Computed values

When a neutral missing Si atom in Ir2PdSi2 (P4/mbm) (40-atom supercell, referenced to the pure elements) is calculated with DFT-r2SCAN, the ΔE_f is 2.2 eV.
When a neutral missing Pt atom (9-fold site) in Ca3Pt4Si2 (C2/m) (27-atom supercell, referenced to the pure elements) is calculated with AM05 (remark: doubtful: it includes the strain energy of another functional's geometry), the ΔE_f is 1.7 eV.
When a neutral missing In atom (site 2 of 4) in In9SnBi2 (P4/mmm) (24-atom supercell, referenced to the pure elements) is calculated with DFT-HSE06 (remark: doubtful: it includes the strain energy of another functional's geometry), the ΔE_f is 0.3 eV.
We ran DFT-HSE06 on a neutral missing O atom in BaSrMgTaO6 (F-43m) (40-atom supercell, referenced to the pure elements) (remark: doubtful: it includes the strain energy of another functional's geometry) and found that its ΔE_f is -1.8 eV.
When a neutral missing N atom (site 1 of 5) in In4GaN5 (R3m) (30-atom supercell, referenced to the pure elements) is calculated with r²SCAN+D3(BJ), the ΔE_f is 1.8 eV.
When the neutral F interstitial in Mg2HgZnS4 (P3m1) (32-atom supercell, referenced to the pure elements) is calculated with vdW-DF2 (remark: doubtful: it includes the strain energy of another functional's geometry), the ΔE_f is -2.5 eV.
When a neutral Mg antisite on the Be site (site 1 of 2) in Mg2BeCdS4 (R3m) (64-atom supercell, referenced to the pure elements) is calculated with PET-OMat-S (machine-learned potential), the ΔE_f is -1.4 eV.
When a neutral Cu interstitial in RbAuC2 (P4/mmm) (32-atom cell, from the pure elements) is calculated with OFR2 (remark: doubtful: it includes the strain energy of another functional's geometry), the ΔE_f is 1.5 eV.